First-principles data

Co8Pt3 [C2/m], (100) surface, 11.7 Å film | r²SCAN+rVV10 (remark: doubtful: it includes the strain energy of another functional's geometry) | surface formation energy: 2.8 J/m^2
Ag₂SnSTe₂ [Cmc2₁, orthorhombic], (100) slab, film thickness 6.6 Å | PBEsol | surface formation energy: 0.2 J/m^2
PdNiF₂ [R3̄m, rhombohedral], (112̄0) slab, film thickness 5.7 Å | HSE06 (remark: doubtful: it includes the strain energy of another functional's geometry) | surface formation energy: 0.3 J/m^2
L12 Pt3Sn [Pm-3m], (111) surface, 6.9 Å film | PET-OMat-S (machine-learned potential) | surface formation energy: 1.1 J/m^2
IrPTe [Pbca], (001) surface, 18.3 Å film | PBEsol | surface formation energy: 0.9 J/m^2
HfPd2Si2 [I4/mmm], (100) surface, 3.9 Å film | vdW-DF3-opt1 (remark: doubtful: it includes the strain energy of another functional's geometry) | surface formation energy: 1.8 J/m^2
PtNiO₂ [R3̄m, rhombohedral], (112̄0) slab, film thickness 8.5 Å | PBEsol (remark: not the ground state) | surface formation energy: 1.4 J/m^2
Ti₃Pt₃Ge₂Si [Imm2, orthorhombic], (100) slab, film thickness 8.3 Å | PBEsol | surface formation energy: 2.2 J/m^2
In2AlN2P [Imm2], (010) surface, 7.5 Å film | mBEEF (remark: doubtful: it includes the strain energy of another functional's geometry) | surface formation energy: 0.4 J/m^2
Sr₃MgIn₂ [P4/mmm, tetragonal], (110) slab, film thickness 11.5 Å | N12 (remark: doubtful: it includes the strain energy of another functional's geometry) | surface formation energy: 0.6 J/m^2
CrTi₂Te₄ [C2/m, monoclinic], (110) slab, film thickness 7.2 Å | r2SCAN (remark: doubtful: it includes the strain energy of another functional's geometry) | surface formation energy: 0.4 J/m^2
HfNi₂Te₃ [C2/m, monoclinic], (001) slab, film thickness 21.3 Å | r²SCAN+rVV10 | surface formation energy: 0.6 J/m^2
Ag2CdSiSSe3 [Cm], (010) surface, 12.2 Å film | LDA (remark: doubtful: it includes the strain energy of another functional's geometry) | surface formation energy: 0.5 J/m^2
YScInAl [F4̄3m, cubic], (110) slab, film thickness 10.0 Å | MACE-MPA-0 (machine-learned potential) | surface formation energy: 1.0 J/m^2
NbNiSi [P4/nmm, tetragonal], (100) slab, film thickness 8.8 Å | MS-B86bl (remark: doubtful: it includes the strain energy of another functional's geometry) | surface formation energy: 2.8 J/m^2
La₂Rh₂Pd [P4/mbm, tetragonal], (100) slab, film thickness 11.0 Å | r2SCAN | surface formation energy: 1.1 J/m^2
PdSn [Pnma, orthorhombic], (110) slab, film thickness 9.9 Å | PBEsol | surface formation energy: 1.3 J/m^2
InAl₃PAs₃ [R3m, rhombohedral], (112̄0) slab, film thickness 8.1 Å | PBEsol | surface formation energy: 0.8 J/m^2
Ti₂Pt₂Pd [P4/mbm, tetragonal], (100) slab, film thickness 7.3 Å | LDA (remark: doubtful: it includes the strain energy of another functional's geometry) | surface formation energy: 2.7 J/m^2
Ca₅MgS₆ [C2/m, monoclinic], (010) slab, film thickness 17.7 Å | LDA (remark: doubtful: it includes the strain energy of another functional's geometry) | surface formation energy: 1.1 J/m^2
LaPbSbO₆ [P312, trigonal], (112̄0) slab, film thickness 5.5 Å | HISS (remark: doubtful: it includes the strain energy of another functional's geometry) | surface formation energy: 1.1 J/m^2
Mg₂Pd₃Zn [P4/mmm, tetragonal], (110) slab, film thickness 8.4 Å | LDA (remark: doubtful: it includes the strain energy of another functional's geometry) | surface formation energy: 1.7 J/m^2
KPbF₂Br [Cmcm, orthorhombic], (100) slab, film thickness 8.9 Å | HSE06 | surface formation energy: 0.3 J/m^2
Ta₂Pd₃ [I4/mmm, tetragonal], (110) slab, film thickness 4.0 Å | HSE06 (remark: doubtful: it includes the strain energy of another functional's geometry) | surface formation energy: 2.2 J/m^2
Ti₂MoGa₂ [P4/mbm, tetragonal], (100) slab, film thickness 13.5 Å | r2SCAN | surface formation energy: 2.4 J/m^2
Ni₃AgSn₂Bi [Cm, monoclinic], (010) slab, film thickness 10.4 Å | HSE06 (remark: doubtful: it includes the strain energy of another functional's geometry) | surface formation energy: 0.9 J/m^2
Zr₂VCN₂ [Imm2, orthorhombic], (010) slab, film thickness 9.0 Å | PBEsol | surface formation energy: 1.4 J/m^2
RuIr₂Si₂ [P3̄m1, trigonal], (112̄0) slab, film thickness 11.9 Å | vdW-DF-C09 (remark: doubtful: it includes the strain energy of another functional's geometry) | surface formation energy: 2.7 J/m^2
HfTa₂C₂ [Immm, orthorhombic], (010) slab, film thickness 8.6 Å | PET-OMAD-S (machine-learned potential) | surface formation energy: 2.4 J/m^2
LiBaP [P6̄m2, hexagonal], (112̄0) slab, film thickness 17.5 Å | LDA (remark: doubtful: it includes the strain energy of another functional's geometry) | surface formation energy: 0.8 J/m^2
Y₆Ga₂Al [P6̄2m, hexagonal], (101̄0) slab, film thickness 6.7 Å | PBEsol | surface formation energy: 1.1 J/m^2
C14 Laves phase ScTc₂ [P6₃/mmc, hexagonal], (101̄0) slab, film thickness 9.0 Å | PET-OMAD-S (machine-learned potential) | surface formation energy: 2.4 J/m^2